Computed values

Task: estimate the r²SCAN ΔSCF on r²SCAN+rVV10 geometries result for a C atom (in a molecule with no bond to the surface; bonded to N and 2 C; C-N 1.36 Å, C-C 1.39 to 1.41 Å) of intact adsorbed benzotriazole on amorphous SiO2 with 4.1 OH groups/nm² (θ = 0.69 nm⁻²) (remark: not checked against measurements; one small patch, and a learned potential made the glass; the surface is metastable, as it has a lower form).
Answer: core-level C 1s binding-energy shift (relative to C bonded to N and 2 C in gaseous benzotriazole, 1.36, 1.39 and 1.41 Å from its heavy neighbours) -0.24 eV, initial-state part of the C 1s shift (relative to C bonded to N and 2 C in gaseous benzotriazole, 1.36, 1.39 and 1.41 Å from its heavy neighbours) 0.52 eV and final-state (screening) part of the C 1s shift (relative to C bonded to N and 2 C in gaseous benzotriazole, 1.36, 1.39 and 1.41 Å from its heavy neighbours) -0.76 eV

Q: What does r²SCAN+rVV10//rev-vdW-DF2 give for the reaction Al(N(CH3)2)(CH3)2* → Al(N(CH3)2)(CH3)* + CH3* on Mo(111) (remark: the same calculation in rev-vdW-DF2 missed its lab check; the saddle has no imaginary mode on a rigid slab)?
A: The Ea from the adsorbed reactant is 0.47 eV and the saddle-point energy with respect to the gaseous reactant is -3.62 eV.